Simulation summary

Task: estimate the M06-SX result for V₅CoSi₂ (space group #115).
Answer: density of states within about 0.2 eV of the Fermi level 0.374 states/eV per atom

Task: estimate the r²SCAN result for Ge5Si4C (space group Imm2).
Answer: density of states within about 0.2 eV of the Fermi level 0.037 states/eV per atom

Task: estimate the HISS+SOC result for Ti₅Zn₃ (space group #65) (on the lattice of Ti5Al3).
Answer: density of states within about 0.2 eV of the Fermi level 0.554 states/eV per atom

Q: What does r²SCAN give for TiCo₂Si₆ (space group #164)?
A: The density of states within about 0.2 eV of the Fermi level is 0.337 states/eV per atom.

Q: What does LDA give for FePd (space group R-3m)?
A: The density of states within about 0.2 eV of the Fermi level is 0.801 states/eV per atom, the mean Fermi velocity is 4.044 10⁵ m/s, the spin polarisation near the Fermi level is -60.14 %, the largest spin moment on one atom is 2.702 μB, the magnetocrystalline anisotropy (positive for an easy axis) is 0.038 meV/atom and the magnetocrystalline anisotropy per volume (positive for an easy axis) is 0.478 MJ/m³.
As measured, FePd (CuAuI type, P4/mmm) has an ordered moment of 2.85 μB (for Fe). As measured, FePd (L1_0) has a magnetic anisotropy constant of 1.8 MJ/m³ (298 K, uniaxial constant Ku).

Q: What does vdW-DF-C09 give for CdZr2Mo (space group P4/mmm)?
A: The density of states within about 0.2 eV of the Fermi level is 0.845 states/eV per atom.

Q: What does GGA-PBEsol give for TiVCu (space group #65) (on the lattice of HfTiCu)?
A: The density of states within about 0.2 eV of the Fermi level is 1.356 states/eV per atom, the spin polarisation near the Fermi level is 28.24 % and the largest spin moment on one atom is 0.895 μB.

Q: What does r²SCAN give for TiTa₅NiPt (space group #25)?
A: The density of states within about 0.2 eV of the Fermi level is 0.632 states/eV per atom.

Q: What does LDA give for NbCr₃C₂N₂ (space group #12)?
A: The density of states within about 0.2 eV of the Fermi level is 0.355 states/eV per atom.

Q: What does GGA-PBEsol give for Sc₃Rh₄Zn (space group #166)?
A: The density of states within about 0.2 eV of the Fermi level is 0.299 states/eV per atom.

Q: What does r²SCAN give for LuAuSi (space group #187) (+2.25% uniaxial strain along [0001], other dimensions held)?
A: The density of states within about 0.2 eV of the Fermi level is 0.293 states/eV per atom.

Task: estimate the WC result for VFeCoAu (space group #47) (remark: doubtful).
Answer: density of states within about 0.2 eV of the Fermi level 0.767 states/eV per atom, mean Fermi velocity 2.292 10⁵ m/s, spin polarisation near the Fermi level -86.87 % and largest spin moment on one atom 1.767 μB